Simulation summary

DFT (r2SCAN) predicts that a Cd<sub>Zn</sub> center in Hf<sub>3</sub>PtCu<sub>2</sub>Zn<sub>3</sub> (P-62m, No. 189) (11.1% Cd-doped) has a lattice constant a of 6.898 Å, a lattice constant c of 3.575 Å, a mean distance from the doped site to its 4 nearest neighbours of 2.662 Å and a change in volume per atom of 1.270 %. DFT (r2SCAN) predicts that a (010) slab of Al<sub>2</sub>PSb (Pmc2<sub>1</sub>, No. 26) (d<sub>slab</sub> = 14.2 Å) has an electron affinity of 4.02 eV. r²SCAN+SOC gives HfZr<sub>5</sub>N<sub>5</sub> (C2/m, No. 12) a volume of 13.1 Å³/atom. DFT (PBEsol) predicts that the (11-20) surface of CoNi3Cu2 (P3m1) (6.2 Å film) has a magnetic moment of 0.60 μB/atom.